With WC, we obtain for CsRbLa2O4 (space group P-6m2) a mean electron effective mass of 0.64 electron masses.
With r²SCAN+D3(BJ), we obtain for Ga2Se3S2 (space group Cm) (remark: doubtful) a mean electron effective mass of 0.29 electron masses.
With PBEsol, we obtain for tetragonal potassium hexabromoplatinate(IV) (K2PtBr6) (space group P4/mnc) (+0.75% biaxial strain in the (001) plane) (remark: doubtful) a mean electron effective mass of 0.65 electron masses.
With PBEsol, we obtain for monoclinic KLiPb2S3 (space group Cm) a mean electron effective mass of 0.64 electron masses.
With r2SCAN, we obtain for monoclinic Sr2SiCN4 (space group C2/m) (-0.8% biaxial strain in the (001) plane) a mean electron effective mass of 0.58 electron masses.
With PBEsol, we obtain for double perovskite tricalcium tungstate (+0.5% biaxial strain in the (100) plane) a mean electron effective mass of 1.09 electron masses.
With r2SCAN, we obtain for tetragonal Pb3Hg2S4Se (space group I-4m2) a mean electron effective mass of 0.75 electron masses.
Calculations on hexagonal lanthanum yttrium oxide (LaYO3) (space group P-6m2) (+0.8% biaxial strain in the (0001) plane) with PBEsol yield a mean electron effective mass of 0.52 electron masses.
With r2SCAN, we obtain for orthorhombic ScLu2TaO7 (space group Cmcm) a mean electron effective mass of 1.08 electron masses.
With PBEsol+SOC, we obtain for trigonal InAl5P2As4 (space group P3m1) (-1.5% biaxial strain in the (0001) plane) a mean electron effective mass of 0.33 electron masses.
With PBEsol, we obtain for orthorhombic Al2PAs (space group Pmn21) (-1.2% uniaxial strain along [010]) a mean electron effective mass of 0.32 electron masses.
With LDA, we obtain for triclinic C4H4BI3N2 (space group P-1) a mean electron effective mass of 3.16 electron masses.
Calculations on rhombohedral gallium(II) sulfide (GaS) (space group R-3m) (+2.4% uniaxial strain along [11-20]) with rev-vdW-DF2 yield a mean electron effective mass of 0.17 electron masses.
With r2SCAN, we obtain for monoclinic FrCsAu6Se4 (space group C2/m) (+0.8% biaxial strain in the (010) plane) (remark: doubtful: it relaxed to a cell whose proportions differ from the given one's by over 8%) a mean electron effective mass of 0.35 electron masses.
With PBEsol, we obtain for orthorhombic Sc3Ga2Al3P8 (space group Cmm2) (-1.6% biaxial strain in the (001) plane) a mean electron effective mass of 0.34 electron masses.
Calculations on cubic HfZr3Co4Fe4In4 (space group P-43m) with mBEEF (remark: doubtful: the gap is so narrow that the bands may be inverted) yield a mean electron effective mass of 0.23 electron masses.
Calculations on trigonal NaCuBrI (space group P3m1) with PBEsol yield a mean electron effective mass of 0.21 electron masses.
As measured, SiO2 (amorphous) has an electron mass of 0.5 m_e (film, tunnelling effective mass, thermally grown thin oxide, Fowler-Nordheim tunnelling). With r2SCAN, we obtain for monoclinic silica (SiO2) (space group P21/c) a mean electron effective mass of 0.57 electron masses.
With PBEsol, we obtain for orthorhombic Pb4SnSe2Te3 (space group Imm2) (+4.5% biaxial strain in the (010) plane, other dimensions held) a mean electron effective mass of 0.15 electron masses.
Calculations on trigonal GeBiTe3 (space group P-31m) with mTASK yield a mean electron effective mass of 0.22 electron masses.
Calculations on Zn2Cd3S3Se2 (space group Imm2) with r2SCAN yield a mean electron effective mass of 0.14 electron masses.
With PBEsol, we obtain for Tl2SeCl4Br2 (space group I4/mmm) (+3% biaxial strain in the (001) plane) a mean electron effective mass of 0.43 electron masses.
Calculations on monoclinic PbCd2SeTe2 (space group Cm) with PBEsol yield a mean electron effective mass of 0.33 electron masses.
Calculations on orthorhombic C2H6Cl5TaTe (space group Cmc21) (at 2 GPa) with rVV10 (remark: doubtful) yield a mean electron effective mass of 3.24 electron masses.
Calculations on langasite-type Ca3Al3Si2NbO14 with LDA (remark: doubtful) yield a mean electron effective mass of 2.62 electron masses.
Calculations on hexagonal PbCdSe2 (space group P63mc) with GLLB-SC (remark: doubtful) yield a mean electron effective mass of 0.31 electron masses.
Calculations on tetragonal scheelite bismuth vanadate (+0.8% biaxial strain in the (001) plane) with r2SCAN yield a mean electron effective mass of 1.15 electron masses.
With MS2, we obtain for monoclinic Pb3SnTe4 (space group C2/m) (+1% biaxial strain in the (001) plane) a mean electron effective mass of 0.13 electron masses.
With LDA, we obtain for monoclinic Mo4Te7Se (space group Cm) (-3.6% biaxial strain in the (100) plane) (remark: doubtful) a mean electron effective mass of 0.43 electron masses.
Calculations on tetragonal LiAgScAlS4 (space group I-4) with r2SCAN yield a mean electron effective mass of 0.94 electron masses.
With PBEsol, we obtain for rhombohedral Ge4SO7 (space group R3) a mean electron effective mass of 0.38 electron masses.
Calculations on ZnTiO3 (space group I4/mcm) with PBEsol yield a mean electron effective mass of 0.30 electron masses.